Relaxed structures from a DFT study of W on Ga's site near the interface of amorphous HfO2 on amorphous InGa3Zn2O8

They can include metastable forms and reference structures, such as a clean host or a free molecule. Learned potentials proposed many of the starting structures, and made any amorphous part.

A periodic cell (Ga30Hf40In10O160Zn20), relaxed in r2SCAN:
260
Lattice="11 0 0 0 11 0 0 0 25.96" pbc="T T T"
O 6.155 8.41 0.23
O 1.276 7.089 0.291
O 0.743 1.298 0.465
O 4.404 10.989 0.585
O 4.492 5.681 0.733
Ga 1.802 9.158 0.707
Zn 4.753 1.877 0.754
O 3.594 8.417 0.953
In 9.993 2.467 1.142
O 10.007 6.084 1.124
O 10.958 8.844 1.124
O 7.178 10.329 1.302
Zn 7.38 1.23 1.528
Ga 5.194 9.681 1.648
O 7.16 5.58 1.698
In 9.317 9.859 1.822
O 1.816 5.267 1.856
Zn 6.858 7.493 1.872
O 3.261 2.066 2.089
Zn 5.636 4.444 2.116
Ga 1.595 1.168 2.193
Ga 0.493 6.65 2.186
O 1.941 10.327 2.204
O 6.066 2.419 2.364
In 3.438 6.706 2.426
O 9.309 0.851 2.485
O 8.857 3.585 2.539
O 8.562 8.027 2.479
O 0.617 2.829 2.583
Ga 8.893 5.449 2.574
Zn 2.616 3.756 2.77
O 5.213 7.923 2.932
O 1.643 7.791 3.05
O 5.285 10.694 3.28
O 4.243 4.829 3.432
Zn 4.539 1.49 3.494
O 10.587 5.712 3.594
Ga 1.181 9.509 3.711
Zn 7.704 2.727 3.788
Ga 0.214 4.021 3.966
O 10.275 9.616 3.976
O 1.179 0.667 4.134
O 8.122 5.997 4.258
In 10.09 0.783 4.52
In 8.95 7.934 4.526
Ga 6.611 10.571 4.522
O 1.913 4.119 4.716
Ga 5.42 7.8 4.76
O 7.963 0.894 4.913
O 3.411 6.832 4.881
O 7.028 8.845 4.896
O 10.15 2.952 5.056
O 6.624 3.496 5.124
O 3.808 1.979 5.165
Ga 3.477 4.993 5.201
O 1.629 9.235 5.515
Ga 7.205 5.14 5.563
O 5.85 6.345 5.763
In 2.018 1.305 5.933
O 5.854 0.222 6.066
Ga 2.728 7.948 6.145
Zn 5.085 2.879 6.24
O 9.751 7.845 6.438
O 4.528 8.638 6.366
O 10.757 0.267 6.548
Zn 0.016 9.296 6.656
Ga 7.448 1.056 6.79
Ga 10.442 3.337 6.829
O 4.069 4.48 6.889
Ga 4.722 10.319 7.159
O 1.064 2.574 7.295
O 10.544 5.08 7.337
O 7.955 5.154 7.271
O 3.014 0.002 7.351
Zn 5.667 7.195 7.444
O 6.329 2.294 7.612
O 9.081 2.26 7.585
Ga 9.137 6.575 7.627
O 2.005 7.4 7.733
O 8.292 10.708 7.813
Ga 9.925 0.562 8.215
O 7.415 7.604 8.247
Zn 0.932 5.83 8.314
O 0.379 9.793 8.647
In 7.708 3.577 8.689
O 5.756 10.346 8.665
Ga 4.206 4.641 8.816
O 4.547 6.636 8.911
Ga 7.447 9.374 8.883
Ga 2.178 10.329 8.865
Zn 1.771 2.62 9.01
Zn 5.473 1.519 9.21
O 3.772 2.836 9.163
O 10.212 6.877 9.214
Ga 2.85 7.375 9.46
O 3.449 9.169 9.535
O 6.021 4.596 9.6
O 2.382 5.441 9.618
O 1.949 0.751 9.96
O 9.917 0.969 10.042
Ga 10.727 8.67 10.021
O 7.189 2.023 10.104
O 8.956 9.294 10.145
In 6.337 6.611 10.215
O 8.88 4.141 10.447
O 6.438 8.799 10.511
O 1.345 7.824 10.61
Ga 4.867 9.869 10.646
Ga 9.569 5.853 10.688
O 4.844 0.692 10.807
O 1.143 3.12 10.752
Ga 8.324 0.906 11.028
Zn 0.501 0.429 11.148
In 3.305 1.977 11.214
O 8.162 6.831 11.21
Ga 1.855 4.777 11.429
Zn 7.219 3.45 11.549
O 3.557 4.006 11.696
O 10.994 5.309 11.689
Ga 7.97 8.779 11.713
O 5.069 6.673 11.871
O 0.095 9.596 11.869
In 10.273 3.138 12.023
O 7.721 10.655 12.229
O 4.488 9.343 12.357
O 8.347 2.091 12.512
Ga 4.734 5.054 12.541
Ga 1.143 8.035 12.504
O 10.963 1.281 12.81
O 2.122 6.315 12.833
O 2.785 0.915 12.921
O 6.261 4.145 12.972
Zn 5.683 8.06 13.179
O 1.289 3.705 13.322
O 10.59 7.392 13.398
O 7.589 8.22 13.402
Zn 10.368 10.405 13.475
Zn 3.461 10.207 13.622
O 9.717 4.199 13.811
Hf 0.265 5.514 13.877
Hf 7.42 0.806 14.094
Hf 1.538 1.915 14.104
O 2.103 8.616 14.068
O 4.32 5.24 14.389
Zn 8.918 7.41 14.542
O 5.726 2.035 14.697
Hf 3.188 6.923 14.715
O 8.933 10.679 14.75
Hf 5.788 4.03 15.039
O 4.923 7.949 14.963
O 0.557 10.842 15.051
O 8.452 2.139 15.349
O 6.123 10.618 15.252
O 1.679 5.659 15.379
O 3.008 2.417 15.484
O 3.315 10.563 15.519
O 7.376 5.073 15.584
O 10.096 5.954 15.618
O 0.349 2.255 15.739
Hf 9.175 4.075 15.821
Hf 9.941 0.866 16.119
Hf 4.592 0.997 16.095
O 7.962 7.87 16.168
Hf 1.573 9.484 16.155
Hf 6.181 8.866 16.407
O 2.706 7.685 16.603
O 0.003 8.125 16.698
O 5.432 3.979 17.019
Hf 1.836 3.023 17.136
O 10.98 4.149 17.081
Hf 0.707 6.229 17.09
O 5.497 7.195 17.544
O 10.147 10.399 17.502
O 5.941 1.228 17.585
O 8.467 4.288 17.72
Hf 9.15 8.518 17.734
Hf 6.884 5.644 17.795
O 9.523 1.839 17.897
O 3.504 1.902 17.874
O 4.954 9.72 17.905
O 7.508 9.73 17.862
O 2.139 10.148 17.889
O 2.205 4.839 18.028
Hf 3.711 8.078 18.426
O 1.059 1.833 18.549
O 8.259 6.879 18.693
Hf 5.282 2.878 18.787
Hf 10.089 3.655 18.917
O 10.784 5.79 18.927
O 1.675 7.527 18.972
Hf 6.389 10.96 19.167
Hf 10.049 0.409 19.275
Hf 2.66 0.552 19.312
O 6.095 4.797 19.415
O 10.157 8.496 19.544
O 3.849 6.465 19.665
O 6.924 2.132 19.756
Hf 1.788 5.626 19.936
O 4.622 0.957 19.983
O 3.249 9.425 20.067
O 8.309 10.828 20.094
O 8.877 4.561 20.242
O 0.776 10.818 20.187
O 4.178 3.462 20.405
O 0.728 3.915 20.376
Hf 9.471 6.543 20.449
O 9.88 2.084 20.451
Hf 1.019 8.8 20.469
O 6.091 9.757 20.879
O 2.352 1.63 21.158
Hf 4.756 5.344 21.174
Hf 7.636 3.291 21.25
O 0.42 6.87 21.273
O 8.067 7.733 21.338
Hf 0.544 2.291 21.587
O 2.655 5.65 21.755
Hf 8.003 9.691 21.793
Hf 4.366 9.05 21.858
O 10.118 9.629 21.943
Hf 4.239 2 21.976
O 6.657 4.928 21.977
O 5.293 7.185 22.007
O 2.281 8.521 22.153
O 6.273 2.162 22.443
O 9.146 5.728 22.439
O 4.199 10.964 22.519
O 8.809 2.832 22.847
O 4.286 3.955 22.857
Hf 7.288 6.674 22.956
Hf 1.61 6.852 23.072
O 0.526 3.481 23.172
O 0.413 0.958 23.351
O 7.083 8.712 23.473
O 8.443 10.943 23.457
Hf 10.47 10.237 23.758
Hf 9.745 4.458 23.878
O 0.263 8.367 23.961
O 4.338 8.914 24.019
O 3.167 1.725 24.068
Hf 7.322 2.111 24.269
O 3.144 6.31 24.322
O 0.255 5.862 24.352
O 5.856 5.998 24.506
O 6.079 0.416 24.635
Hf 3.817 10.828 24.569
Hf 1.304 2.258 24.741
Hf 4.314 4.447 24.739
O 8.56 6.636 24.731
O 8.092 3.936 24.932
Hf 7.301 9.923 25.081
O 2.009 10.18 25.122
Hf 4.531 7.409 25.337
O 5.593 3.021 25.404
O 2.489 3.876 25.417
O 9.271 9.427 25.382
Hf 10.281 7.514 25.518
O 10.872 3.708 25.641
Zn 7.34 5.463 25.769
O 8.444 1.428 25.865
Ga 1.256 5.172 25.949

A periodic cell (Ga59Hf80In20O320WZn40, charge +3), relaxed in HSE06:
520
Lattice="11 11 0 -11 11 0 0 0 25.96" pbc="T T T"
O -4.777 8.251 0.045
Ga 1.017 5.172 0.052
O 6.192 8.485 0.223
Ga 0.843 15.803 0.158
O 0.632 1.442 0.377
O 0.735 12.211 0.519
Ga -9.262 9.321 0.565
O 4.575 11.015 0.635
O 4.544 5.745 0.739
W 1.899 9.118 0.749
O -6.858 10.954 0.672
O 4.462 16.736 0.753
O 0.499 18.985 0.809
O -7.619 8.436 0.928
O 0.007 9.149 0.893
Zn -6.316 12.868 0.892
Zn 4.754 12.939 0.856
O -0.538 6.196 0.958
O 3.642 8.411 1.019
O -0.816 16.778 0.985
In -1.133 2.589 1.111
In -1.2 13.303 1.137
O -3.549 9.981 1.31
O 7.388 10.293 1.313
Zn -3.854 11.9 1.613
Zn 7.422 12.202 1.609
O -3.77 16.607 1.636
O -3.87 5.812 1.742
Ga 5.518 9.78 1.653
O 1.772 16.483 1.654
O 1.907 5.445 1.774
Zn 7.087 7.546 1.767
In 9.673 9.897 1.836
Zn -4.112 7.889 1.867
O -10.036 10.361 1.919
In -1.614 9.789 1.959
Zn -5.337 15.448 2.048
Ga -6.6 9.778 2.12
Ga -9.627 12.256 2.137
O 3.254 13.135 2.148
O -4.855 13.533 2.148
Zn 5.668 15.569 2.122
O 1.987 10.384 2.202
Ga 1.571 12.307 2.214
O -7.886 13 2.162
Ga 0.461 17.734 2.25
O -2.07 18.939 2.259
Ga 0.556 6.572 2.4
O 6.098 13.483 2.374
O 0.539 2.971 2.482
O -2.174 3.768 2.545
In 3.616 6.696 2.49
O -2.217 7.765 2.518
O -1.689 11.798 2.549
O 9.345 11.912 2.47
O 0.629 13.986 2.455
Ga -2.092 16.382 2.522
In 3.409 17.77 2.454
O -2.096 14.543 2.6
Zn 2.596 3.785 2.722
Ga -2.23 5.647 2.691
O 1.6 8.024 2.736
Zn 2.604 14.91 2.681
O 5.382 7.992 2.89
O -5.868 8.077 2.909
O -5.338 11.033 3.021
O 1.644 18.814 3.158
O 5.455 10.8 3.261
O 4.247 4.818 3.393
O 4.215 15.936 3.399
O -7.759 10.156 3.488
Zn 4.572 12.548 3.543
O -0.46 5.719 3.622
Zn -3.509 13.744 3.646
O -0.459 16.754 3.558
Ga -9.576 9.629 3.736
Zn -7.016 12.011 3.708
Ga 1.16 9.644 3.769
Zn 7.724 13.858 3.83
Ga 0.194 15.048 3.935
Ga 0.138 3.992 3.974
O -0.736 9.62 3.968
O -0.707 20.632 3.955
O -9.865 11.741 4.09
O 1.134 11.698 4.086
O -2.911 17.066 4.168
O -2.847 6.012 4.438
In -1.883 18.898 4.428
Ga -4.361 10.658 4.496
Ga 6.741 10.669 4.529
In 10.073 11.758 4.532
O 1.864 4.171 4.598
In -2.1 7.962 4.629
In -0.957 11.856 4.57
O 1.91 15.283 4.586
O 3.201 6.799 4.735
Ga 5.681 7.94 4.703
O -4.007 8.894 4.743
Ga -5.673 7.87 4.766
O 7.248 8.942 4.758
O 8 12.011 4.942
O 3.431 17.922 4.904
O -3.035 11.946 4.953
O -0.891 2.95 5.07
O -0.747 13.963 5.07
O -4.431 14.557 5.067
O 6.539 14.567 5.116
Ga 3.422 4.996 5.152
O 3.754 12.945 5.199
Ga 3.464 16.079 5.196
O -7.342 12.955 5.291
O 1.639 9.233 5.481
Ga -3.809 16.183 5.493
O 1.552 20.284 5.595
Ga -3.874 5.172 5.662
O 5.833 6.418 5.657
O -5.168 6.439 5.768
O -5.182 11.246 6.019
In -9.115 12.224 6.029
In 1.98 12.256 5.973
Ga 2.787 7.952 6.071
O 5.903 11.229 6.051
O 4.575 8.667 6.202
Zn -5.948 13.891 6.183
Ga 2.706 19.035 6.165
Zn 5.025 13.896 6.264
O -6.484 8.699 6.379
O -1.25 18.824 6.399
O -1.245 7.89 6.479
O -0.206 11.278 6.54
O -0.233 0.298 6.561
Zn 0.076 9.285 6.727
Zn -0.032 20.289 6.708
Ga -0.608 3.375 6.847
O 4.067 4.542 6.822
Ga -3.588 12.073 6.797
Ga 7.456 12.105 6.828
Ga -0.536 14.366 6.849
O 4.043 15.525 6.864
Ga 4.742 10.316 7.107
Ga -6.298 10.377 7.161
O -3.061 16.174 7.2
O 1.002 2.609 7.315
O -0.483 5.129 7.293
O -3.078 5.171 7.335
O 3.016 10.946 7.327
O 1.085 13.591 7.289
O -0.462 16.102 7.338
Zn 5.671 7.148 7.399
O -8.015 10.993 7.397
Zn -5.366 7.268 7.464
O -1.952 2.289 7.607
O -4.681 13.328 7.58
O -1.903 13.295 7.581
O 6.307 13.323 7.612
Ga -1.887 17.588 7.607
Ga -1.893 6.604 7.653
O 2.039 7.439 7.662
O 2.017 18.425 7.742
O -2.706 10.735 7.778
O 8.301 10.73 7.802
O 7.406 7.62 8.194
O -3.59 7.653 8.207
Ga -1.094 11.604 8.199
Ga 9.913 11.595 8.228
Zn 0.91 5.893 8.269
Zn 0.907 16.893 8.321
O 5.759 10.331 8.61
O -5.229 10.389 8.632
In -3.334 3.6 8.736
O 0.408 9.8 8.656
In -3.306 14.611 8.668
O 0.368 20.809 8.671
Ga 4.191 4.669 8.764
Ga 4.183 15.675 8.817
O -6.467 6.663 8.92
O 4.537 6.664 8.867
Ga -3.555 9.403 8.867
Ga 7.437 9.376 8.854
Ga -8.831 10.33 8.915
Ga 2.202 10.343 8.888
Zn 1.766 2.645 9.011
Zn 1.768 13.644 9.022
O -7.244 13.876 9.131
O -0.799 6.888 9.216
Zn 5.456 12.538 9.206
Zn -5.535 12.58 9.21
O 3.76 13.868 9.152
O -0.815 17.888 9.208
Ga 2.84 7.393 9.421
O 3.45 9.172 9.549
O -4.994 15.645 9.513
Ga 2.841 18.391 9.473
O 2.367 5.468 9.568
O -7.559 9.181 9.576
O 5.986 15.636 9.594
O 2.37 16.457 9.618
Ga -0.278 8.694 10.029
O -9.072 11.774 9.973
O 1.943 11.775 9.953
O -1.097 11.966 10.025
O 9.897 11.985 10.044
Ga -0.294 19.675 10.027
O -2.054 9.311 10.123
O 8.935 9.305 10.124
O 7.159 13.047 10.124
O -3.817 13.066 10.104
In -4.693 6.631 10.229
In 6.311 6.623 10.203
O -2.144 15.161 10.424
O -2.137 4.154 10.466
O -4.575 8.823 10.484
O 6.423 8.802 10.478
O 1.342 7.832 10.584
O 1.325 18.822 10.611
Ga -1.446 5.866 10.692
Ga -6.135 9.897 10.656
Ga 4.862 9.861 10.657
Ga -1.449 16.855 10.684
O 1.136 3.15 10.752
O -6.191 11.716 10.77
O 4.8 11.68 10.757
O 1.117 14.136 10.761
Ga -2.683 11.947 11.024
Ga 8.305 11.928 11.022
Zn -10.527 11.428 11.146
Zn 0.485 11.448 11.141
O -2.857 6.856 11.168
In -7.712 12.999 11.205
In 3.302 12.986 11.21
O -2.859 17.846 11.168
Ga 1.852 4.813 11.39
Ga 1.833 15.79 11.42
Zn -3.728 14.483 11.583
Zn 7.256 14.469 11.604
O 3.544 4.022 11.668
O -0.015 5.32 11.677
Ga -3.048 8.816 11.683
Ga 7.948 8.796 11.68
O 3.523 15.005 11.7
O -0.036 16.307 11.707
O 0.09 9.598 11.846
O -5.938 6.664 11.885
O 5.077 6.658 11.869
O 0.074 20.585 11.86
In -0.704 3.144 12.029
In -0.698 14.138 12.077
O -3.276 10.691 12.223
O 7.689 10.674 12.204
O -6.486 9.371 12.362
O 4.521 9.355 12.371
Ga 4.729 5.042 12.534
Ga 1.142 8.036 12.482
O -2.613 13.108 12.515
O 8.377 13.089 12.508
Ga 4.709 16.046 12.54
Ga 1.126 19.022 12.504
O -0.013 1.287 12.817
O 2.115 6.317 12.8
O 0.003 12.276 12.832
O 2.098 17.304 12.836
O 2.813 11.931 12.915
O -8.187 11.952 12.926
O -4.748 15.142 12.988
O 6.211 15.11 12.985
Zn 5.7 8.05 13.175
Zn -5.318 8.064 13.177
O 1.279 3.716 13.326
O -0.408 7.399 13.377
O -3.412 8.24 13.361
O 7.603 8.236 13.369
O 1.268 14.694 13.358
O -0.405 18.389 13.425
Zn -0.615 10.412 13.48
Zn 10.384 10.411 13.474
Zn -7.554 10.213 13.603
Zn 3.455 10.21 13.612
O -1.289 4.207 13.795
O -1.287 15.193 13.848
Hf 0.263 5.524 13.853
Hf 0.259 16.507 13.899
O 2.117 8.615 14.038
Hf 1.553 1.937 14.095
Hf -3.554 11.801 14.122
Hf 7.428 11.801 14.078
Hf 1.587 12.911 14.128
O 2.101 19.607 14.058
O 4.307 5.234 14.375
O 4.294 16.236 14.384
Zn -2.091 7.43 14.5
Zn -2.062 18.471 14.531
Hf 3.197 6.931 14.684
O 8.931 10.681 14.733
O 5.758 13.011 14.719
O -5.243 13.052 14.722
Hf 3.174 17.913 14.715
O -2.06 10.674 14.773
O -6.092 7.936 14.955
O 4.95 7.923 14.963
Hf 5.734 15.004 15.045
O -10.472 10.803 15.07
O 0.539 10.774 15.066
Hf -5.234 15.037 15.053
O 1.676 5.694 15.347
O -4.889 10.625 15.251
O 6.147 10.601 15.259
O 8.481 13.136 15.323
O -2.486 13.123 15.391
O 1.67 16.66 15.395
O -7.709 10.578 15.501
O 3.3 10.587 15.516
O -7.98 13.45 15.485
O 3.091 13.449 15.471
O -3.668 5.044 15.569
O -0.916 5.951 15.593
O -3.644 16.058 15.652
O -0.898 16.939 15.652
O 0.39 2.213 15.752
Hf -1.864 4.088 15.789
O 0.472 13.141 15.817
Hf -1.838 15.084 15.849
O -3.066 7.855 16.135
Hf -9.423 9.456 16.142
Hf 9.937 11.858 16.103
Hf -6.432 12.004 16.065
Hf 4.641 11.955 16.111
Hf 1.599 9.465 16.157
Hf -1.026 11.832 16.168
O -2.989 18.902 16.166
Hf -4.848 8.848 16.396
Hf 6.211 8.846 16.395
O 2.754 7.698 16.57
O 2.704 18.675 16.607
O 0.013 8.106 16.68
O 0.006 19.117 16.743
Hf 0.688 6.208 17.049
O -5.589 14.983 17.047
O 5.442 14.984 17.043
Hf 1.811 2.995 17.134
O -0.041 4.148 17.056
Hf 1.897 14.025 17.131
O -0.023 15.081 17.08
Hf 0.686 17.197 17.108
O -0.88 10.348 17.53
O 10.077 10.409 17.526
O -5.525 7.189 17.551
O 5.546 7.164 17.552
O -5.122 12.218 17.581
O 6.011 12.209 17.605
O -2.545 4.331 17.706
Hf -1.866 8.499 17.677
Hf -4.146 5.647 17.797
O -3.529 9.7 17.831
O 4.958 9.707 17.85
O 3.575 12.873 17.845
O -2.522 15.204 17.77
Hf -4.109 16.567 17.826
Hf -1.845 19.495 17.771
O -1.48 1.897 17.86
O -6.089 9.689 17.911
O 7.495 9.67 17.921
O -8.853 10.111 17.875
O 2.118 10.121 17.922
O -7.554 12.879 17.869
O 2.181 4.823 17.996
O -1.419 12.715 17.992
O 2.195 15.845 18.029
Hf 3.78 8.037 18.38
Hf -7.339 8.059 18.441
O 1.003 1.791 18.562
O 1.196 12.906 18.613
O -2.739 6.903 18.686
O -2.733 17.806 18.702
Hf 5.333 13.848 18.776
Hf -5.779 13.853 18.783
Hf -0.949 3.723 18.894
O -0.221 5.826 18.915
O 1.729 7.494 18.906
Hf -0.877 14.527 18.933
O -0.218 16.7 18.946
O 1.642 18.482 18.999
Hf -4.724 10.907 19.111
Hf 6.456 10.942 19.196
Hf 10.087 11.51 19.228
Hf -8.404 11.516 19.303
Hf 2.69 11.56 19.275
Hf -1.039 11.199 19.391
O 6.107 15.78 19.425
O -0.816 8.577 19.516
O -4.87 15.716 19.476
O 3.871 6.416 19.642
O -0.872 19.374 19.583
O 3.828 17.437 19.677
O -4.167 13.107 19.766
O 6.956 13.119 19.8
Hf 1.792 5.618 19.89
Hf 1.772 16.59 19.938
O 3.344 9.367 20.038
O 4.67 11.937 19.967
O -6.46 11.955 19.984
O -7.835 9.388 20.108
O -10.255 10.77 20.135
O -2.88 10.812 20.066
O 8.41 10.815 20.122
O 0.82 10.797 20.207
O 0.718 3.941 20.331
O -2.132 4.628 20.25
O -2.069 15.436 20.326
Hf -1.537 6.627 20.429
Hf 1.146 8.783 20.355
O 4.212 14.438 20.401
O -6.878 14.477 20.395
O 0.748 14.851 20.41
Hf -1.529 17.441 20.439
O -1.179 2.16 20.468
O -1.041 12.93 20.467
Hf 0.941 19.767 20.517
O -5.08 9.726 20.844
O 6.209 9.735 20.9
O -8.724 12.635 21.147
Hf 4.726 5.336 21.174
O 0.453 6.945 21.227
O 2.444 12.533 21.188
Hf -3.495 14.292 21.22
Hf 4.734 16.33 21.166
O -3.015 7.772 21.307
Hf 7.661 14.323 21.251
O 0.39 17.752 21.294
O -2.869 18.681 21.381
Hf 0.628 13.189 21.522
Hf 0.496 2.369 21.579
O 2.641 5.677 21.732
Hf 4.445 9.067 21.832
Hf 8.176 9.632 21.789
Hf -3.236 9.718 21.771
O -1.156 9.828 21.792
O 2.655 16.597 21.768
Hf -6.75 9.02 21.887
Hf -6.847 12.997 21.936
Hf 4.309 13.005 21.925
O -4.367 4.942 21.978
O -5.77 7.18 22.018
O 5.311 7.199 22.009
O -4.387 15.937 22.005
O -0.662 20.518 21.959
O 2.35 8.55 22.11
O 2.208 19.428 22.199
O -1.875 5.832 22.411
O -6.879 10.962 22.537
O 4.383 10.986 22.521
O -4.83 13.137 22.468
O 6.302 13.202 22.494
O -1.886 16.686 22.588
O -2.296 13.729 22.791
O -6.797 14.946 22.833
O -2.255 2.948 22.942
Hf -3.785 6.703 22.914
O 4.232 14.911 22.895
Hf 1.668 6.908 23.022
Hf -3.75 17.683 22.963
O 0.447 3.578 23.149
Hf 1.559 17.734 23.078
O 0.541 14.345 23.162
O 0.408 1.015 23.286
O 0.425 11.845 23.376
O -4.021 8.714 23.455
O 7.136 8.759 23.48
O 8.734 10.728 23.521
O -2.799 11.01 23.467
Hf -0.77 10.287 23.596
O 0.217 8.503 23.792
Hf -1.282 15.201 23.768
Hf -0.259 21.173 23.783
Hf -1.335 4.592 23.889
O 4.336 8.937 24.037
O 0.225 19.159 23.992
O -6.811 8.936 24.062
O -7.9 12.767 24.083
O 3.199 12.614 24.163
O 3.205 6.341 24.276
Hf -3.811 13.026 24.278
O 0.299 5.966 24.359
Hf 7.221 13.347 24.364
O 3.049 17.31 24.41
O 5.814 5.945 24.482
O -5.238 5.979 24.465
Hf 4.198 10.893 24.546
O 0.238 16.734 24.539
Hf -7.208 10.884 24.561
O 6.237 11.387 24.63
Hf 1.227 2.35 24.678
Hf 4.198 4.423 24.706
O -2.384 6.64 24.715
O -5.097 11.352 24.768
Hf 1.316 13.103 24.752
Hf 4.142 15.477 24.756
O -2.694 17.791 24.849
O -9.213 10.236 24.945
O -2.928 14.834 24.896
O -2.986 4.105 25.003
Hf -3.765 9.867 25.134
Hf 7.554 9.945 25.073
O -1.785 9.373 25.207
Hf 4.614 7.379 25.309
O 2.264 10.166 25.341
O 2.357 3.97 25.431
Hf -6.471 7.429 25.351
Hf -0.697 7.617 25.357
O -5.536 14 25.386
O 5.489 14.069 25.427
Hf -0.879 18.32 25.427
O 2.337 14.792 25.48
O -0.267 3.777 25.595
O -0.311 14.39 25.559
O -1.433 20.467 25.625
Zn -3.736 16.315 25.714
Zn -3.764 5.672 25.797
O 1.512 7.512 25.947
O -2.764 12.294 25.931
O 8.36 12.544 25.87
